Calculated properties

MoNbW2C2 [#6]
functional: DFT (r2SCAN)
⟨d⟩ from the Mo site to its 3 NNs: 2.124 Å